Calculated properties

DFT (r2SCAN) run on amorphous In-Ga-Zn oxide (In:Ga:Zn = 1:3:2), Zn atom (bonded to 4 O; 3.65 Å from the defect) at an O vacancy holding one H (charge -1; as H on metal; the missing O was bonded to 3 Ga; nearest metals Ga at 1.6 Å, Ga at 1.8 Å, Ga at 2.1 Å, Ga at 3.4 Å and Ga at 3.6 Å) (remark: such values missed their lab check; a learned potential made the glass; metals trap two of the electrons, and in HSE06 such forms are almost never as stable as charge +1) finished: C_Q(⁶⁷Zn) = 19.3 MHz, EFG asymmetry parameter η = 0.87
DFT (r2SCAN) run on amorphous gallium-zinc oxide (1:2 Ga:Zn), Zn atom (bonded to 4 O; 3.32 Å from the defect) at interstitial H (charge +1; as a hydroxyl; nearest metals Zn at 2.5 Å, Zn at 2.7 Å, Zn at 2.8 Å, Ga at 2.8 Å and Ga at 3.1 Å) (remark: such values missed their lab check; a learned potential made the glass; includes a lasting rearrangement of the glass) finished: C_Q(⁶⁷Zn) = 19.7 MHz, EFG asymmetry parameter η = 0.83